InAlP2:Sn (P-4m2, [Sn] = 3.4×10²⁰ cm⁻³, 3.12% of Al sites), periodically doped ordered alloy, neutral impurities, r2SCAN cell parameters from before doping, excluding SOC / TASK on r²SCAN geometries (remark: not checked against measurements) / energy of the conduction valley at 0.21 along Γ→Z above the CBM, undoped host: 0.109 eV / doped-minus-undoped energy of the conduction valley at 0.21 of the way from Γ to Z relative to the conduction band edge: -0.012 eV / E_C,R − E_CBM (undoped host): 0.103 eV / doped-minus-undoped energy of the conduction valley at R relative to the conduction band edge: 0.015 eV
InAlP2 (P-4m2) with 1.56% of the P sites occupied by Ge (3.4×10²⁰ cm⁻³), periodically doped ordered alloy, neutral impurities, r2SCAN cell parameters from before doping, excluding SOC / TASK on r²SCAN geometries (remark: not checked against measurements) / energy of the conduction valley at 0.21 along Γ→Z above the CBM, undoped host: 0.113 eV / doped-minus-undoped energy of the conduction valley at 0.21 of the way from Γ to Z relative to the conduction band edge: 0.001 eV / E_C,R − E_CBM (undoped host): 0.117 eV / doped-minus-undoped energy of the conduction valley at R relative to the conduction band edge: 0.005 eV
Ge-substituted InAlP2 (P-4m2, 12.5% of the Al sublattice, dopant concentration 1.4×10²¹ cm⁻³), periodically doped ordered alloy, neutral impurities, r2SCAN cell parameters from before doping, excluding SOC / r2SCAN (remark: not checked against measurements) / energy of the conduction valley at 0.21 along Γ→Z above the CBM, undoped host: 0.134 eV / doped-minus-undoped energy of the conduction valley at 0.21 of the way from Γ to Z relative to the conduction band edge: -0.045 eV / E_C,R − E_CBM (undoped host): 0.267 eV / doped-minus-undoped energy of the conduction valley at R relative to the conduction band edge: 0.014 eV
InAlP2 (P-4m2) with 1.56% of the P sites occupied by O (3.4×10²⁰ cm⁻³), periodically doped ordered alloy, neutral impurities, r2SCAN cell parameters from before doping, excluding SOC / TASK on r²SCAN geometries (remark: not checked against measurements) / energy of the conduction valley at 0.21 along Γ→Z above the CBM, undoped host: 0.113 eV / doped-minus-undoped energy of the conduction valley at 0.21 of the way from Γ to Z relative to the conduction band edge: -0.008 eV / E_C,R − E_CBM (undoped host): 0.117 eV / doped-minus-undoped energy of the conduction valley at R relative to the conduction band edge: 0.026 eV